Simulation summary

One H2O molecule in amorphous hydrogenated silicon carbide (a-SiC:H) containing 42 at.% hydrogen (Si<sub>40</sub>C<sub>44</sub>H<sub>60</sub> model) (bottleneck aperture in one simulation box, ringed by 9 Si and 9 C atoms, centered 1.53 Å from the closest atom of the empty glass, 1.79 Å H-to-H closest contact) was studied in r²SCAN on r²SCAN+rVV10 geometries (remark: not checked against measurements; the glass is a bond-switching model), where its barrier to permeation (highest point of the easiest path through the glass, relative to the free gas) equals 1.17 eV and its barrier to diffusion (highest point of the easiest path through the glass, relative to the lowest site) equals 1.46 eV.
Within PBE0-D3(BJ) on r²SCAN+rVV10 geometries, one HF molecule in hydrogenated amorphous silicon carbonitride (a-SiCN:H, 21 at.% H, Si<sub>46</sub>N<sub>32</sub>C<sub>26</sub>H<sub>28</sub> cell) (one simulation cell's bottleneck, Si10C4N6 ring, centered 2.23 Å from the closest atom of the pristine glass, closest contact H···H = 2.03 Å) (remark: not checked against measurements; the glass is a bond-switching model; for the intact gas, which may also react with the glass) is found to have a barrier to permeation (highest point of the easiest path through the glass, relative to the free gas) of -0.26 eV and a barrier to diffusion (highest point of the easiest path through the glass, relative to the lowest site) of 0.58 eV.
Within PBE0-D3(BJ) on r²SCAN+rVV10 geometries, one triplet O2 molecule in Si<sub>42</sub>C<sub>10</sub>O<sub>64</sub> model of amorphous silicon oxycarbide containing 9 at.% carbon and no hydrogen (remark: not checked against measurements; the glass is a bond-switching model; the search can miss sites where the gas takes an electron or reacts; in some cells the barrier is only a lower bound for its path) is found to have a barrier to permeation (highest point of the easiest path through the glass, relative to the free gas, median over 5 cells) of 0.43 eV and a barrier to diffusion (highest point of the easiest path through the glass, relative to the lowest site, median over 5 cells) of 0.67 eV.
One Xe atom in amorphous porous organosilicate (SiCOH) with a 2:3 molar ratio of methyl groups to silicon (Si<sub>27</sub>C<sub>18</sub>O<sub>45</sub>H<sub>54</sub> structural model) was studied in r²SCAN+rVV10 (remark: not checked against measurements; the glass is a bond-switching model; in some cells the gas only turns or shifts at the saddle, or one of the path's saddles is unconfirmed, so the barrier may be too low, or the top is approximate, as no saddle converged), where its barrier to permeation (highest point of the easiest path through the glass, relative to the free gas, median over 5 cells) equals -0.07 eV, its barrier to permeation with zero-point energy (highest point of the easiest path through the glass, relative to the free gas, median over 5 cells) equals -0.07 eV, its barrier to diffusion (highest point of the easiest path through the glass, relative to the lowest site, median over 5 cells) equals 0.22 eV and its barrier to diffusion with zero-point energy (highest point of the easiest path through the glass, relative to the lowest site, median over 5 cells) equals 0.22 eV.
One HF molecule in a-SiO<sub>2</sub> with a low mass density (at the migration bottleneck of one glass model, inside a ring with 13 Si and 13 O members, centred 2.92 Å from the nearest atom before gas insertion, tightest contact 2.60 Å from guest H to host O) was studied in r²SCAN+rVV10 (remark: not checked against measurements; the glass is a bond-switching model; a lower path may be missing), where its barrier to permeation (highest point of the easiest path through the glass, relative to the free gas) equals -0.23 eV, its barrier to diffusion (highest point of the easiest path through the glass, relative to the lowest site) equals 0.31 eV and its zero-point correction to the barrier to permeation equals 0.02 eV.
One He atom in amorphous-phase Si<sub>3</sub>N<sub>4</sub> (diffusion bottleneck in one simulation cell, ring of 4 Si + 4 N, center 1.62 Å from the nearest unperturbed host atom, closest contact d(He–Si) = 1.78 Å) was studied in PBE0-D3(BJ) on r²SCAN+rVV10 geometries (remark: not checked against measurements; a learned potential made the glass), where its barrier to permeation (highest point of the easiest path through the glass, relative to the free gas) equals 2.25 eV and its barrier to diffusion (highest point of the easiest path through the glass, relative to the lowest site) equals 1.98 eV.
One CH4 molecule in hydrogenated amorphous silicon nitride (SiN:H) with 20% H (modelled as Si44N62H26) (at one cell's bottleneck, in a ring of 6 Si and 6 N atoms, centred 1.58 Å from the nearest atom of the undisturbed glass, closest contact H to H 1.75 Å) was studied in r²SCAN+rVV10 (remark: not checked against measurements; the glass is a bond-switching model), where its barrier to permeation (highest point of the easiest path through the glass, relative to the free gas) equals 4.27 eV, its barrier to diffusion (highest point of the easiest path through the glass, relative to the lowest site) equals 3.79 eV and its zero-point correction to the barrier to permeation equals 0.18 eV.
One He atom in hydrogenated amorphous silicon carbonitride (SiCN:H) with 39% H (modelled as Si36N22C28H54) (at one cell's bottleneck, centred 2.11 Å from the nearest atom of the undisturbed glass, closest contact He to H 2.24 Å) was studied in r²SCAN+rVV10 (remark: not checked against measurements; the glass is a bond-switching model), where its barrier to permeation (highest point of the easiest path through the glass, relative to the free gas) equals 0.05 eV, its barrier to diffusion (highest point of the easiest path through the glass, relative to the lowest site) equals 0.08 eV and its zero-point correction to the barrier to permeation equals 0.02 eV.
Within PBE0-D3(BJ) on r²SCAN+rVV10 geometries, one NO molecule in amorphous Si<sub>40</sub>O<sub>40</sub>N<sub>18</sub>C<sub>10</sub>H<sub>14</sub> cell representing SiOCN with 11 at.% H (at the bottleneck of one cell, ring of 7 Si, 2 N and 5 O atoms, centered 1.8 Å from the nearest atom of the unperturbed glass, shortest contact N–O 2.40 Å) (remark: not checked against measurements; the glass is a bond-switching model; the search can miss sites where the gas takes an electron or reacts) is found to have a barrier to permeation (highest point of the easiest path through the glass, relative to the free gas) of 1.71 eV and a barrier to diffusion (highest point of the easiest path through the glass, relative to the lowest site) of 2.03 eV.
One CO2 molecule in amorphous-phase Si<sub>4</sub>O<sub>5</sub>N<sub>2</sub> (at the bottleneck of one simulation cell, within a ring of 6 Si, 3 N and 3 O, centered 1.77 Å from the nearest atom of the unperturbed glass, shortest contact C···O 2.40 Å) was studied in rev-vdW-DF2 on r²SCAN+rVV10 geometries (remark: not checked against measurements; a learned potential made the glass; for the intact gas, which may also react with the glass), where its barrier to permeation (highest point of the easiest path through the glass, relative to the free gas) equals 1.48 eV and its barrier to diffusion (highest point of the easiest path through the glass, relative to the lowest site) equals 1.89 eV.
Within PBE0-D3(BJ) on r²SCAN+rVV10 geometries, one NH3 molecule in OH-containing amorphous SiO<sub>2</sub> (OH/Si molar ratio 1/6, cell composition Si<sub>36</sub>O<sub>75</sub>H<sub>6</sub>) (at the migration bottleneck of one glass model, inside a ring with 9 Si and 9 O members, centred 1.73 Å from the nearest atom before gas insertion, tightest contact 1.88 Å from guest H to host O) (remark: not checked against measurements; the glass is a bond-switching model) is found to have a barrier to permeation (highest point of the easiest path through the glass, relative to the free gas) of 0.24 eV and a barrier to diffusion (highest point of the easiest path through the glass, relative to the lowest site) of 0.99 eV.
Within rev-vdW-DF2 on r²SCAN+rVV10 geometries, one N2 molecule in amorphous-phase Al<sub>2</sub>O<sub>3</sub> (bottleneck of one cell, d(center–nearest atom) = 1.42 Å in the unperturbed host, guest–host d<sub>min</sub> = 1.99 Å for N···Al) (remark: not checked against measurements; a learned potential made the glass; bonds of the glass change; for the intact gas, which may also react with the glass; one of the path's saddles is unconfirmed, so the barrier may be too low; a lower path may be missing) is found to have a barrier to permeation (highest point of the easiest path through the glass, relative to the free gas) of 4.50 eV and a barrier to diffusion (highest point of the easiest path through the glass, relative to the lowest site) of 3.08 eV.
Within PBE0-D3(BJ) on r²SCAN+rVV10 geometries, one H2 molecule in amorphous-phase MgSiO<sub>3</sub> (at the bottleneck of one simulation cell, within a ring of 2 Mg, 3 Si and 5 O, centered 1.98 Å from the nearest atom of the unperturbed glass, shortest contact H···O 1.96 Å) (remark: not checked against measurements; a learned potential made the glass; bonds of the glass change) is found to have a barrier to permeation (highest point of the easiest path through the glass, relative to the free gas) of 0.94 eV and a barrier to diffusion (highest point of the easiest path through the glass, relative to the lowest site) of 1.07 eV.
Within r²SCAN+rVV10, one HF molecule in C<sub>96</sub>H<sub>54</sub> model of a-C:H at 36 at% H (at the bottleneck of a single glass model, 17-ring of C atoms, centered 1.6 Å from the nearest atom of the undeformed glass, closest gas–glass pair F–H at 1.91 Å) (remark: not checked against measurements; the glass is a bond-switching model) is found to have a barrier to permeation (highest point of the easiest path through the glass, relative to the free gas) of 0.63 eV, a barrier to diffusion (highest point of the easiest path through the glass, relative to the lowest site) of 1.22 eV and a zero-point correction to the barrier to permeation of 0.06 eV.
One He atom in amorphous Si2N2O (at one cell's bottleneck, in a ring of 7 Si, 6 N and 1 O atoms, centred 1.91 Å from the nearest atom of the undisturbed glass, closest contact He to O 2.04 Å) was studied in rev-vdW-DF2 on r²SCAN+rVV10 geometries (remark: not checked against measurements; a learned potential made the glass), where its barrier to permeation (highest point of the easiest path through the glass, relative to the free gas) equals 0.99 eV and its barrier to diffusion (highest point of the easiest path through the glass, relative to the lowest site) equals 0.88 eV.
Within r²SCAN on r²SCAN+rVV10 geometries, one Ar atom in amorphous Si<sub>28</sub>B<sub>24</sub>N<sub>54</sub>C<sub>8</sub>H<sub>10</sub> cell representing SiBCN with 8 at.% H (at the bottleneck in one glass model, encircled by 5 Si, 4 B, 1 C and 8 N atoms, centred 1.71 Å from the closest atom of the undistorted host, tightest contact 1.91 Å from guest Ar to host H) (remark: not checked against measurements; the glass is a bond-switching model) is found to have a barrier to permeation (highest point of the easiest path through the glass, relative to the free gas) of 0.91 eV and a barrier to diffusion (highest point of the easiest path through the glass, relative to the lowest site) of 0.97 eV.
One He atom in amorphous ZrO2 was studied in r²SCAN+rVV10 (remark: not checked against measurements; a learned potential made the glass), where its barrier to permeation (highest point of the easiest path through the glass, relative to the free gas, median over 5 cells) equals 1.93 eV, its barrier to permeation with zero-point energy (highest point of the easiest path through the glass, relative to the free gas, median over 5 cells) equals 2.00 eV, its barrier to diffusion (highest point of the easiest path through the glass, relative to the lowest site, median over 5 cells) equals 1.74 eV and its barrier to diffusion with zero-point energy (highest point of the easiest path through the glass, relative to the lowest site, median over 5 cells) equals 1.74 eV.
One H2O molecule in organosilicate glass (SiCOH) with CH3/Si = 1 (Si<sub>22</sub>C<sub>22</sub>O<sub>33</sub>H<sub>66</sub> model) (at the bottleneck of one simulation cell, centered 1.65 Å from the nearest atom of the unperturbed glass, shortest guest–host contact H···H 2.07 Å) was studied in r²SCAN on r²SCAN+rVV10 geometries (remark: not checked against measurements; the glass is a bond-switching model; a lower path may be missing), where its barrier to permeation (highest point of the easiest path through the glass, relative to the free gas) equals 0.01 eV and its barrier to diffusion (highest point of the easiest path through the glass, relative to the lowest site) equals 0.42 eV.
Within rev-vdW-DF2 on r²SCAN+rVV10 geometries, one Xe atom in PSG with a 1:8 P:Si atomic ratio (modeled as Si<sub>32</sub>P<sub>4</sub>O<sub>74</sub>) (bottleneck of one cell, d(center–nearest atom) = 2.83 Å in the unperturbed host, guest–host d<sub>min</sub> = 3.06 Å for Xe···O) (remark: not checked against measurements; the glass is a bond-switching model; bonds of the glass change; the gas only turns or shifts at the saddle; counted from a lower form of the glass) is found to have a barrier to permeation (highest point of the easiest path through the glass, relative to the free gas) of 1.88 eV and a barrier to diffusion (highest point of the easiest path through the glass, relative to the lowest site) of 1.90 eV.
One CO2 molecule in borophosphosilicate glass with a 3:2:14 molar ratio of boron to phosphorus to silicon (model composition Si<sub>28</sub>B<sub>6</sub>P<sub>4</sub>O<sub>75</sub>) (site: one cell's bottleneck, ring: 6 Si, 2 B, 8 O, center to nearest atom of undisturbed glass: 2.46 Å, shortest contact: O–O 2.51 Å) was studied in r²SCAN+rVV10 (remark: not checked against measurements; the glass is a bond-switching model), where its barrier to permeation (highest point of the easiest path through the glass, relative to the free gas) equals 0.76 eV, its barrier to diffusion (highest point of the easiest path through the glass, relative to the lowest site) equals 1.28 eV and its zero-point correction to the barrier to permeation equals 0.05 eV.